First-principles data

When the gas-phase ion-pair formation e⁻ + SbMe2(iPr) → SbMe2⁻ + iPr⁺ + e⁻ is calculated with CCSD(T)//ωB97X-D3(BJ) (remark: not checked against measurements), the E_th (thermochemical, 0 K) is 8.79 eV.

When the process e⁻ + Zr(NH2)2 → Zr(NH2)⁻ + NH2 (DEA, gas phase) is calculated with PBE0-D3(BJ)//ωB97X-D3(BJ) (remark: not checked against measurements; a ground state's spin is unsure), the E_th (thermochemical, 0 K) is 3.75 eV.

We ran CCSD(T)//ωB97X-D3(BJ) on the gas-phase dissociative ionization e⁻ + AlMe3(NHMe2) → AlMe3⁺ + HNMe2 + 2 e⁻ (remark: not checked against measurements) and found that its E_th (thermochemical, 0 K) is 10.21 eV.

We ran r²SCAN-D4//ωB97X-D3(BJ) on the gas-phase dissociative ionization e⁻ + AlH2(SiMe3) → AlH(SiMe3)⁺ + H + 2 e⁻ (remark: not checked against measurements) and found that its E_th (thermochemical, 0 K) is 9.48 eV.